Computed values

r2SCAN+rVV10 run on LiMg7Te7Cl (P-4) finished: heat of formation = -1.1 eV/atom
r²SCAN run on Ag7Hg2 (P-3m1) finished: heat of formation = 0.0 eV/atom
r²SCAN run on ordered Hg2TiTe1.5S0.5 (P3m1), non-spin-polarized finished: heat of formation = -0.6 eV/atom
r2SCAN+rVV10 run on Li3NdOSe2 (P4/nmm) finished: heat of formation = -2.1 eV/atom